a bilayer of HfSSe (Se-Hf-S from the bottom) on HfSSe (S-Hf-Se from the bottom) in AbC CbA stacking, sites lettered from the bottom, anions in capitals; HSE06-D3(BJ) on r2SCAN+rVV10 geometries (remark: not checked against measurements; sensitive to the layer spacing, which this method didn't relax); total energy relative to the AbC AcB stacking 113.11 meV per unit cell
Q³ α-cristobalite SiO2(101) surface (4.9 SiOH nm⁻²), band of the Si-O stretch of OH bonded to Si (2 modes per cell) at the reacting site after the step O-HfBr3* + NH3 → O-HfBr2(NH2)* + HBr (earlier: HfBr4 binds at O-H and loses Br as HBr), A_cell = 1.6 nm²; rev-vdW-DF2 (remark: not checked against measurements; the product may have lower forms); infrared band strength per cell for out-of-plane polarisation 45 km/mol
(100)-oriented Si slab with a 2×1 reconstruction and every dimer atom singly terminated by H, one impact of a neutral 25 eV Kr atom, θi = 0°, b = 1.92 Å from Si at −1.2 Å and 0.14 Å from Si at −2.5 Å relative to the top, T_slab = 0 K, depth positive below the host's top atom and negative above; r2SCAN molecular dynamics (remark: one trajectory, not a mean); ΔPE at 56.2 fs 11.13 eV; ΔPE at 58.4 fs 11.42 eV; ΔPE at 137.7 fs 18.36 eV; ΔPE at 256.5 fs 15.20 eV; ΔPE at 412.7 fs 15.14 eV; ΔPE at 538.1 fs 14.24 eV
Al3Ti [I4/mmm], random substitution of aluminum by chlorine, D0₂₂ structure, 6.2 defects per 100 lattice sites, i.e. 8% of the Al sublattice; GGA-PBEsol; N(EF) 0.44 states/(eV atom)
HfZrO4 [Pc], strontium-for-hafnium substitution next to an yttrium-for-hafnium substitution (SrHf–YHf), polar orthorhombic phase, Hf and Zr in alternate (001) planes, charge -1, atom: O with 1 O at 1.49 Å, 1 Zr at 2.14 Å, 1 Y at 2.24 Å and 1 Sr at 2.48 Å, 2.2 Å from the defect; r2SCAN ΔSCF (remark: such values missed their lab check); initial-state O 1s binding-energy shift with respect to the corresponding site in the pristine crystal 2.77 eV
gaseous AuCl(PF3), name: chloro(trifluorophosphine)gold; G0W0@ωB97X-D3(BJ)//ωB97X-D3(BJ) (remark: not checked against measurements); vertical ionization energy from occupied level 7 (counted from the HOMO, degenerate levels as one) 17.2 eV; vertical ionization energy from occupied level 8 (counted from the HOMO, degenerate levels as one) 17.7 eV; vertical ionization energy from occupied level 9 (counted from the HOMO, degenerate levels as one) 18.8 eV; vertical ionization energy from occupied level 10 (counted from the HOMO, degenerate levels as one) 20.2 eV; vertical ionization energy from occupied level 11 (counted from the HOMO, degenerate levels as one) 20.9 eV; vertical ionization energy from occupied level 12 (counted from the HOMO, degenerate levels as one) 24.0 eV
one hydrogen atom incorporated in gamma-phase TiAl at the aluminum lattice site 5.5 Å below the (110) surface terminated by aluminum, indices of the four-atom cell, H sits at the side of the vacancy, whose formation is included; RPBE on rescaled rev-vdW-DF2 geometries (remark: the same calculation in rev-vdW-DF2 missed its lab check on pure metals); replacement energy of Al by H, with ½ H2(g) as the H source and solid Al as the Al reservoir 2.11 eV
zincblende GaAs, interstitial tantalum atom (Ta_i), charge +1, spin 1, about C3v symmetry, nucleus: As with 4 Ga at 2.47 to 2.55 Å and 1 Ta at 2.83 Å, 2.83 Å from the atom with the most spin, mean of 3 alike; HSE; ⁷⁵As nuclear quadrupole coupling constant 17.8 MHz; asymmetry of the EFG tensor 0.39; spin-up minus spin-down electron count in the atom's Voronoi cell 0.094 electrons; p-orbital spin population in the atom's PAW sphere 0.035 electrons; atomic d spin population ρd (PAW sphere) 0.002 electrons
ferroelectric Pca21-phase Hf0.5Zr0.5O2 with uncompensated V_O (3.12% of O sites), (111) film with εxx = εyy = 0% in the film plane, one Hf16Zr16O62 SQS supercell, homogeneous reversal via space group Pbcm, O atoms traversing the cation planes; GGA-PBEsol (remark: not checked against measurements); ΔEsw (switching barrier) 136.6 meV per formula unit; energy of the switched state relative to the initial state, with the dopant sites unchanged 1.5 meV per formula unit; spontaneous polarization Ps (half the switched charge along c) 65.0 μC/cm2
gold (111) surface, bare before adsorption, with 13.7 × 10¹⁴ F atoms/cm² adsorbed, A = 0.87 nm² per surface cell; rev-vdW-DF2//r2SCAN+rVV10 (remark: a rebuilt layer, which a real surface needn't reach; r2SCAN+rVV10 missed its lab check on level shifts); electronic work function 7.31 eV; work function shift with respect to the unmodified surface 1.87 eV
CH3CH2OH* → CH3CHOH* + H* on Ru(0001) precovered with 5.9 Cl/nm², lateral cell area: 1.02 nm²; harmonic transition-state theory on rev-vdW-DF2 (remark: this method missed its lab check on clean surfaces' barriers; any barrier to entering the layer is left out); log10 of the reactive sticking coefficient at 300 °C, neglecting site blocking by the layer -3.4
gallium zinc oxide (amorphous, 5 Ga per 1 Zn), Ga atom (bonded to 4 O; 3.07 Å from the defect) at interstitial H (charge +1; as a hydroxyl; nearest metals Ga at 2.3 Å, Ga at 2.4 Å, Ga at 2.7 Å, Ga at 2.9 Å and Ga at 3.1 Å); HSE06 on r2SCAN geometries (remark: such values missed their lab check; a learned potential made the glass); ⁷¹Ga quadrupolar coupling constant C_Q 26.4 MHz
alpha-Ge, substitutional iodine impurity (IGe), [defect] = 1×10²⁰ cm⁻³, q = +1, ignoring scattering from mobile carriers; r2SCAN + T-matrix and Boltzmann transport (remark: this method missed its lab check on dopants that give free carriers; rough, as its electronic state depends on the k-points; sensitive to a small gap between the defect's levels); mean defect-induced phonon scattering rate at 0.5 THz 0.22 ns⁻¹; mean defect-induced phonon scattering rate at 1 THz 5.6 ns⁻¹; mean defect-induced phonon scattering rate at 1.5 THz 200 ns⁻¹; mean defect-induced phonon scattering rate at 2 THz 120 ns⁻¹; mean defect-induced phonon scattering rate at 3 THz 98 ns⁻¹; mean defect-induced phonon scattering rate at 4 THz 77 ns⁻¹
ZnSe:P (F-43m, [P] = 1.4×10²¹ cm⁻³, 6.25% of the Se sublattice), periodic neutral impurities, r2SCAN lattice of the undoped host, spin-orbit coupling neglected; HSE06 on r2SCAN geometries (remark: not checked against measurements); relative band velocity at EF (doped/undoped, with the dopant-array band-folding correction) 1.03; band-unfolding weight on the Fermi surface 72 %; P character of the band at the Fermi surface 16 %; projected weight of the undoped band on the atom to be replaced, at the Fermi surface 5.0 %
Si adatom on Ni/Si-terminated δ-Ni2Si(101), most stable termination, unreconstructed; RPBE (remark: the same calculation in r2SCAN missed its lab check on pure metals' adatoms; a lower path may exist); Em (⊥ [010]) 1.22 eV; Arrhenius activation energy for diffusion (formation + migration) at right angles to [010], stoichiometric material at 300 °C 1.53 eV
monoclinic HfO2, barium-for-hafnium substitution next to an oxygen-site vacancy (BaHf–VO), charge state -2, at the O site coordinated by 3 Hf at 2.04–2.14 Å; r²SCAN (remark: such values missed their lab check); O 1s binding energy shift relative to defect-free bulk in the initial-state approximation (single atom 5.0 Å from the defect centre) -0.66 eV